We ran PBE0-D3(BJ)//ωB97X-D3(BJ) on the gas-phase dissociative ionization e⁻ + GaF3(NHMe2) → GaF2(NHMe2) + F⁺ + 2 e⁻ (remark: not checked against measurements) and found that its thermodynamic threshold energy at 0 K is 22.95 eV.
We ran r2SCAN-D4//ωB97X-D3(BJ) on the gas-phase ion-pair formation e⁻ + SnF4(thf) → SnF4⁻ + THF⁺ + e⁻ (thf: tetrahydrofuran) (remark: not checked against measurements) and found that its thermodynamic threshold energy at 0 K is 7.47 eV.
When the gas-phase dissociative ionization e⁻ + MoO(NMe2)2 → Mo(NMe2)2⁺ + O + 2 e⁻ is calculated with ωB97M-V//ωB97X-D3(BJ) (remark: not checked against measurements), the thermodynamic threshold energy at 0 K is 12.56 eV.
We ran B2GP-PLYP-D3(BJ)//ωB97X-D3(BJ) on the gas-phase ion-pair formation e⁻ + tBuCHO → tBu⁺ + HCO⁻ + e⁻ (parent molecule: 2,2-dimethylpropanal) (remark: not checked against measurements) and found that its thermodynamic threshold energy at 0 K is 9.82 eV.